Simulation summary

According to r²SCAN+SOC, the (101) facet of tetragonal IrTi2Ge2 (space group P4/mnc) (9.6 Å thick film) has a calculated energy gap of 0.0 eV. According to HISS+SOC, the (110) facet of tetragonal MnTa3 (space group P4/mmm) (8.8 Å thick film) has a calculated energy gap of 0.0 eV. At the HSE12 level, a (001)-oriented slab of SnTiZr (with a thickness of about 8 Å, orientation given in the ordered crystal's own axes) shows a calculated energy gap of 0.0 eV. According to GW (G0W0 from r²SCAN), Pb6S2TeSe3 (space group C2) has a calculated energy gap of 0.8 eV. According to HSE06, cubic GaCuZr (space group F-43m) has a calculated energy gap of 0.0 eV. At the sX-LDA level, the (010) facet of monoclinic Cs2NH5 (space group Cm) (4.4 Å thick film) shows a calculated energy gap of 3.0 eV. According to HSE06, monoclinic Al10Cu2MoFeLa2 (space group C2) has a calculated energy gap of 0.0 eV. According to HSE06, the (110) facet of cubic InZnBa2 (space group Fm-3m) (14.5 Å thick film) has a calculated energy gap of 0.0 eV. At the HISS level, hexagonal Ru3Co3Ge2Si (space group P-62m) (remark: doubtful: the cell isn't fully relaxed) shows a calculated energy gap of 0.0 eV. At the LDA level, Pb3Hg3SeS5 (space group Cm) shows a calculated energy gap of 0.9 eV. According to PBEsol, the (100) surface of ZrVAg (space group P4/nmm) (10.7 Å film) has a calculated energy gap of 0.0 eV. At the HISS level, the (11-20) surface of Sr2CN2F2 (space group P-3m1) (6.0 Å film) shows a calculated energy gap of 4.0 eV. At the PBEsol+DMFT level, the (110) facet of monoclinic Sn3Mn2O8 (space group C2/m) (10.5 Å thick film) shows a calculated energy gap of 2.7 eV. According to WC, the (0001) surface of CdO (space group P63/mmc) (11.8 Å film) has a calculated energy gap of 0.2 eV. Measurements on bulk CdO (phase not stated) find a band gap of 0.84 eV (low-temperature data where available). At the HISS level, rhombohedral Pt3Te8 (space group R-3) shows a calculated energy gap of 0.0 eV. At the HSE06 level, the (10-10) facet of rhombohedral InPd4Sc2Y (space group R-3m) (6.7 Å thick film) shows a calculated energy gap of 0.0 eV.